Simulation summary

r²SCAN+rVV10 predicts that a 5-layer stack of MoS2 in AbA CaC AbA BcB CaC stacking (sites labeled bottom to top, uppercase for anions and lowercase for cations) (remark: not checked against measurements) has a mean on-site electrostatic potential of layer 5 with respect to that of layer 4 (layers labeled from the bottom) of -62.6 mV and an interlayer electron transfer from layer 4 up to layer 5 of 1.78 ×10¹² cm⁻².